DFT results

With r2SCAN meta-GGA, we obtain for the F-P complex formed by replacing two Cu atoms with one F and one P in Cu (Fm3̄m) (108-site supercell, 3.05 Å apart, on lattice sites 2.53 Å apart, sharing no host neighbours) (remark: this method missed its lab check on indium's pairs in Cu and Ag) a binding energy of the complex (positive if association is favoured) of 0.313 eV.